[GLLB-SC] MgHgZnTe3 (space group C222_1, #20): hole conductivity effective mass (directional harmonic mean) = 0.389 m_0